First-principles data

According to r²SCAN+U, CsMnF2 [P4/mmm] has a net magnetization of 0.00 μB per atom.
At the r²SCAN+rVV10 level, β-palladium(II) chloride shows a net magnetization of 0.00 μB per atom.
According to r2SCAN, LuMg2TaN4 [P4_122] has a net magnetization of 0.00 μB per atom.
According to PBEsol, Nb9Cu [R-3m] has a net magnetization of 0.00 μB per atom.